HSE06 predicts that rhombohedral MgLaPdAg (R3m) (remark: doubtful: it includes the strain energy of another functional's geometry) has a formation energy of -0.6 eV/atom.

HSE06 gives monoclinic SrAu2GeS2Se2 (C2) a calculated bandgap of 2.0 eV.

HSE06 predicts that orthorhombic Li2TaNbO6 (Imm2) has a calculated bandgap of 4.1 eV.

PET-OMAD-S (machine-learned potential) predicts that V3TaRu2 (P4/mmm) has a G_H of 77.99 GPa, an aggregate Young's modulus Y (VRH) of 209.7 GPa, an elastic tensor component C11 of 312.7 GPa, an elastic tensor component C12 of 192.7 GPa, an elastic tensor component C13 of 170.2 GPa and an elastic tensor component C33 of 334.2 GPa.

r2SCAN gives monoclinic HfSn2GeO8 (C2/m) (remark: without LO-TO splitting) a maximum zone-center phonon frequency (no LO-TO splitting) of 793 cm-1.

PBEsol predicts that orthorhombic TiMo2 (Cmmm) has a polycrystalline longitudinal sound velocity of 5.712 km s⁻¹, a transverse sound velocity v_t of the polycrystalline aggregate of 2.461 km s⁻¹ and a Debye characteristic temperature from elastic data of 333.7 K.

rev-vdW-DF2 predicts that orthorhombic LaYFe2Ge2Si4 (Amm2) has a mean density of states in a window of roughly ±0.2 eV centred on E_F of 0.433 states/eV per atom.

HSE06 gives rhombohedral Sc2PdAl3 (R-3m) a formation energy of -0.8 eV/atom.